We ran r2SCAN on boron arsenide (space group F-43m, cubic) (in tension along [110], other stresses relaxed) and found that its minimum B–As distance at maximum stress among atoms that are neighbors in the unstrained crystal is 2.05 Å and its longest B-As distance at maximum stress among pairs that are neighbours in the undeformed lattice is 2.37 Å.